At the HSE03 level, YAgOS (I-4m2) shows a calculated smallest direct gap of 2.071 eV.